Simulation summary

Calculations on the reaction NiCp(NO)* → Ni(Cp)* + NO* on Al-terminated Ni2Al3(10-11) with r2SCAN+rVV10//rev-vdW-DF2 (remark: the same calculation in rev-vdW-DF2 missed its lab check; it probably has a faster way to split; only an estimate, as no saddle converged; further bonds break past the saddle) yield an activation barrier from the adsorbed reactant of 0.38 eV and an energy of the transition state relative to the gas-phase reactant of -3.23 eV.